DFT results

We ran DFT-r2SCAN on B$_{5}$Ca$_{2}$ [C2/c] and found that its shear modulus is 59.2 GPa, its Young's modulus is 147 GPa, its Poisson ratio is 0.24, its density is 2.42 g/cm³, its hydrostatic bulk modulus is 92.4 GPa and its universal anisotropy index is 4.4.